Simulation summary

Sc3NiAl3Si2 (P-62m, #189) | DFT (r2SCAN) | V/N: 16.4 A^3/atom
NaSbO2(OH)2 (P2_1/c, #14) | r2SCAN+rVV10 | heat of formation: -1.54 eV per atom
CeU2O7 (Imm2, #44) | r2SCAN+U | crystal density: 10.02 g/cm3 | signed distance to the hull of all other phases (positive above): 213 meV atom⁻¹
LiBa2ScO4 (Cmc2_1, #36) | DFT (PBE) | magnetic moment: 0.00 μ_B/atom
TmCoAl (Cmcm, #63) | DFT (r2SCAN) | V/N: 17.0 A^3/atom
Cs3Ag3C16Cl6 (Pm, #6) | r2SCAN+rVV10 | heat of formation: -0.60 eV per atom
double perovskite Ca2CrOsO6, transition: Curie | r2SCAN+rVV10 fit to orders, mean field | MFA Curie temperature from a fit to different magnetic orderings: 638 K
iron(III) vanadate (P2_1/c, #14) | r2SCAN+U | crystal density: 2.91 g/cm3 | signed distance to the hull of all other phases (positive above): 23 meV atom⁻¹ [experimental value: FeVO4 (P-1): density 3650 kg/m³, or 3.65 g/cm³]
U2PtC2 (I4/mmm, #139) | r2SCAN+rVV10 | heat of formation: -0.47 eV per atom
CdPdCl4 (P-421m) | hybrid DFT (HSE06) | calculated bandgap: 1.91 eV
CdAl4TcS8 (R3m) | r2SCAN+rVV10 | heat of formation: -1.03 eV per atom
NaMn2SbTe (P3m1) | r2SCAN+rVV10 | crystal density: 4.80 g/cm3 | signed distance to the hull of all other phases (positive above): 54 meV atom⁻¹ | cohesive energy per atom: 3.18 eV per atom
PbCuO2 (Imma, #74) | DFT (r2SCAN) | max. AM spin splitting: 0.21 eV | average altermagnetic spin splitting: 0.040 eV | E(lowest non-altermagnetic order) − E(lowest altermagnetic order): 13.9 meV per magnetic atom
carbon dioxide (R-3c, #167) | DFT (r2SCAN) | crystal density: 2.81 g/cm3 | signed distance to the hull of all other phases (positive above): 687 meV atom⁻¹ | cohesive energy per atom: 5.08 eV per atom [experimental value: CO2 (dry ice, Pa-3): density 1560 kg/m³]
KNO3 (Pmmn) | DFT (PBE) | magnetic moment: 0.00 μ_B/atom
NiAs-type magnesium polonide (P6_3/mmc, #194) | r2SCAN+rVV10 | calculated min. direct gap: 0.99 eV